First-principles data

With DFT (PBEsol), we obtain for a neutral Br vacancy in RbZn2BO3Br2 [R32] (36-atom cell) a net spin moment of the cell of 1 μB and a largest spin moment on one atom of 0.106 μB.
With vdW-DF-cx, we obtain for P$_\text{Se}$ (site 1 of 4) in triclinic HfSn$_{3}$Se$_{8}$ [P-1, No. 2] (on 1 of 16 sublattice sites) (remark: doubtful: the moment doesn't fit the electron count, so bands are partly filled on this k-mesh) a net spin moment of the cell of 0.576 μB and a largest spin moment on one atom of 0.125 μB.
Calculations on Er$_\text{Al}$ (site 2 of 5) in trigonal Ga$_{3}$Al$_{5}$N$_{7}$P [P3m1, No. 156] (on 1 of 15 sublattice sites) with DFT (r2SCAN) yield a net spin moment of the cell of 2.92 μB and a largest spin moment on one atom of 2.788 μB.
With r2SCAN+rVV10, we obtain for Mo$_\text{Ni}^{×}$ in double perovskite Ba$_{2}$MoNiO$_{6}$ [Fm-3m, No. 225] (40-atom host supercell) (remark: not the ground state) a net spin moment of the cell of 8 μB and a largest spin moment on one atom of 1.704 μB.